Computed values

[EAM (force field)] CoPd₂ (space group Cmcm): lowest optical phonon frequency at Γ (imaginary shown as negative) = 127.5 cm-1